Computed values

hybrid DFT (HSE06) predicts that Au3SeF2 (Immm) has a formation energy from the elements of -0.3 eV per atom.

DFT-PBEsol predicts that ordered Pd4Te0.5S0.5 (P-4) (biaxial ε_∥ = -1.6%, (001) plane) has an electronic density of states near the Fermi level (within about 0.2 eV) of 0.453 states/eV per atom, an elastic strain energy of 3.510 meV atom⁻¹ and a direction-averaged in-plane stress σ_ip (positive for tension) of -2.189 GPa.

PBEsol+D3(BJ)-ATM predicts that CsAgMgTe2 (I-4m2) (uniaxial [100] strain of +1.5%) has a V/N of 30 Å³/atom.

DFT (r2SCAN) predicts that HfTiWSn (P4mm) has an electrical resistivity at 300 K of 36 μΩ-cm.

MACE-MPA-0 (machine-learned potential) gives VWN (P31m) a bulk modulus of 231 GPa.

rev-vdW-DF2 predicts that Mg2Zr2Al (I4/mmm) has a formation energy from the elements of -0.2 eV per atom.

vdW-DF3-opt2 gives Ca2AuO2Br (R-3m) a bulk modulus of 63 GPa.

DFT (r2SCAN) predicts that ScInS2 (P63/mmc) has a minimum optical phonon frequency ω_min at the Γ point (imaginary modes negative) of 30.62 cm⁻¹.